Computed values

Crystal  System  Theory  Remark  ΔE‡ (from the adsorbed state) [eV]  Transition-state energy relative to the separated reactants [eV]  Reverse barrier from the adsorbed products [eV]  max(E<sub>j</sub> − E<sub>i</sub>) over all states i and later states j of the reaction path, including the desorbed state [eV]
α-cristobalite SiO<sub>2</sub>(101) with 4.9 single Si-OH groups per nm²  reaction O-MoOCl3* + H2S → O-MoOCl2(SH)* + HCl (co-reactant's ligand exchange; following O-H* + MoOCl4 → O-MoOCl3* + HCl; the grafted Mo is bonded to one O of the surface), periodic surface cell, 1.63 nm²  RPBE//r²SCAN+rVV10  r2SCAN+rVV10 missed its lab check on barriers  0.45  0.33  0.25  0.45